Calculated properties

| Formula | Space group | System | Theory | Remark | Result | experimental value |
|---|---|---|---|---|---|---|
| HgZn4S3Se2 | Imm2 | -1.2% biaxial strain in the (100) plane | PBEsol | - | strain energy 2.548 meV atom⁻¹; average in-plane stress (σ$_{xx}$ + σ$_{yy}$)/2 (tensile > 0) -1.466 GPa | - |
| Al$_2$TeSe$_2$ | P1 | on the lattice of Ga2TeSe2 | AM05 | doubtful | electron effective mass 0.40 m0 | - |
| Y$_5$AgSe$_8$ | I-4 | - | HSE12s | - | computed E$_g$^dir 2.602 eV; median photon energy hν for optical transitions 5.300 eV | - |
| AgIn$_2$F$_7$ | R-3m | -0.75% uniaxial strain along [0001] | r2SCAN | - | computed band gap 1.06 eV | - |
| Cu6SiO8 | F-43m | - | LDA | - | electronic density of states near the Fermi level (within about 0.4 eV) 0.834 states/eV per atom; largest atomic spin magnetic moment 0.000 μ_B | - |
| gold(III) chloride (AuCl$_3$) | P2$_1$/c | - | GW (G0W0@r²SCAN) | - | computed E$_g$^dir 3.268 eV; median photon energy hν for optical transitions 7.774 eV | - |
| carbon dioxide (CO$_2$) | P4$_2$/mnm | at 4 GPa | r²SCAN+rVV10 | - | a-axis length 3.883 Å; c-axis length 4.432 Å; mass density 2.187 g/cm^3; nearest-neighbor distance averaged over all atoms 1.158 Å; min. C–1NN distance 1.158 Å; largest C–ligand distance in the first coordination shell 1.158 Å | CO2 (solid, Pa-3) at ambient pressure: density = 1.56 g/cm³ (solid) |
| Nb$_4$SO$_7$ | R3 | - | r2SCAN | - | formation enthalpy -2.40 eV atom⁻¹ | - |
| carbon diselenide (CSe$_2$) | Cmce | at 4 GPa | rVV10 | - | mean atomic volume 22.4 Å³/atom | - |
| CsRbNa$_2$SeS | Pmm2 | - | PBEsol | doubtful: it relaxed to a cell whose proportions differ from the given one's by over 8% | E − E(Imm2 ordering) 1.617 meV atom⁻¹ | - |
| Cu2AgAsSeS3 | Cm | - | MACE-MPA-0 (machine-learned potential) | - | mean atomic volume 20.8 Å³/atom | - |
| Ca$_2$Lu$_2$O$_5$ | P4/mmm | - | WC | - | formation enthalpy -3.20 eV atom⁻¹ | - |
| Nb$_2$Pt$_2$Se$_5$Te$_3$ | P3m1 | - | rVV10 | - | C33 34.17 GPa; C44 17.06 GPa; ν$_{VRH}$ 0.265 | - |
| Ba2PH | P4/nmm | - | TASK | - | computed band gap 1.75 eV | - |
| Cs$_4$Cu$_2$PBi | Amm2 | - | HSE06 | - | formation enthalpy -0.33 eV atom⁻¹ | - |
| PdAu$_2$ | Cmcm | - | r2SCAN | - | mean atomic volume 16.6 Å³/atom | - |